Computed values

hybrid DFT (HSE06) gives CdIn2GeAs4 (space group I-42m) a calculated electronic band gap of 0.5 eV.
r²SCAN+rVV10 gives La2CoSb3 (space group P21/m) a calculated electronic band gap of 0.0 eV.
DFT (r2SCAN) predicts that MgTaN2 (space group I41/amd) has a calculated electronic band gap of 0.0 eV.
DFT (r2SCAN) gives Zn2Ga3Ge5 (space group P-1) a calculated electronic band gap of 0.0 eV.
DFT (r2SCAN) gives MnIrAl (space group I4/mmm) a calculated electronic band gap of 0.0 eV.
hybrid DFT (HSE06) predicts that Ba4ZrTi3(BO3)8 (space group R-3c) has a calculated electronic band gap of 4.3 eV.
r²SCAN+rVV10 predicts that Cr2InAs3 (space group P21212) has a calculated electronic band gap of 0.0 eV.
DFT (r2SCAN) gives Pd8Si (space group P4/mmm) a calculated electronic band gap of 0.0 eV.
r²SCAN+rVV10 gives AlTaWO7 (space group Cc) a calculated electronic band gap of 2.6 eV.
DFT (r2SCAN) predicts that Ba2CaRuSb3 (space group P21/m) has a calculated electronic band gap of 0.0 eV.
DFT (r2SCAN) predicts that Li2AlV3S8 (space group C2/m) has a calculated electronic band gap of 0.0 eV.
r²SCAN+rVV10 gives NbSn2 (space group I4/mcm) a calculated electronic band gap of 0.0 eV. Measurements on NbSn2 (Fddd) find a band gap of 0 eV (a metal, no gap).
hybrid DFT (HSE06) predicts that Pd2CdPb (space group Fm-3m) has a calculated electronic band gap of 0.0 eV.
hybrid DFT (HSE06) predicts that thorium nitride iodide (ThNI) (space group P4/nmm) has a calculated electronic band gap of 3.6 eV.
DFT (r2SCAN) predicts that SrAl3 (space group Cmcm) has a calculated electronic band gap of 0.0 eV.
r²SCAN+rVV10 gives Zn3SnSe5 (space group P-421m) a calculated electronic band gap of 1.4 eV.
r²SCAN+U gives NiIn3O6 (space group Pcca) a calculated electronic band gap of 0.3 eV.
DFT (r2SCAN) predicts that Ni4AlSi3 (space group R3) has a calculated electronic band gap of 0.0 eV.
DFT (r2SCAN) gives CrGe (space group P213) a calculated electronic band gap of 0.0 eV.
r²SCAN+rVV10 predicts that Ag2SnTe3 (space group Immm) has a calculated electronic band gap of 0.0 eV. In experiments on Ag2SnTe3 (phase not stated), the band gap is 0.08 eV (thermal gap, transport).
r²SCANh gives CaLaSc2Ta4O12 (space group Pmmm) a calculated electronic band gap of 0.9 eV.
DFT (r2SCAN) predicts that Cu3Zn2Ga3S8 (space group P-4) has a calculated electronic band gap of 1.4 eV.
HSE06+D3 predicts that InVTe3 (space group P21/m) has a calculated electronic band gap of 0.4 eV.
r²SCAN+rVV10 gives Ru3Bi5 (space group Cmce) a calculated electronic band gap of 0.0 eV.